Computed values

Task: estimate the HSE06 result for a Si vacancy with added 4 H near the interface of SiO2 on the polar faces of 4H-SiC (3.2 Å into the 4H-SiC from interface 1, the Si face, (0001), of 4H-SiC against SiO2) (remark: one site in one model; not checked against measurements).
Answer: binding energy (positive if bound) relative to 4 free H atoms (Fermi level at the CBM of 4H-SiC) 13.14 eV